ReTaO6 (R-3); r²SCAN+rVV10; total magnetic moment per atom: 0.00 μB per atom
K2NiF4-type ZnRb2F4; r²SCANh; calculated E_g^dir: 7.60 eV; density: 4.47 g cm⁻³
Hf4CS (P-6m2); r2SCAN; calculated E_g: 0.00 eV
HfO2: polar orthorhombic HfO2 with 1 Al, 1 La and 1 O added, and 2 Hf removed, in charge state −2, structure 43d53b; r2SCAN; total energy change from the initial state: -1.25 eV
AuPtThGe2 (I4mm), (1 0 0) surface; r²SCAN+rVV10; work function: 4.29 eV
SiC (polytype 4H, dopant Al, dopant concentration 10^18.3/cm³, growth temp. 1350 °C, anion share 1); r²SCAN (remark: an upper limit); base-10 logarithm of the compensating charge per cubic centimeter: 12
Sn3Ti2 (Cmce); r2SCAN; formation enthalpy: -0.30 eV per atom
PtMgSi (Pnma), (2 0 1) surface; r2SCAN (remark: perhaps lowered by a distortion); surface energy: 1.19 J/m2